[r²SCAN] TaW3Mo8 in Immm, (001) surface, 14.2 Å film: surface energy = 3.60 J/m²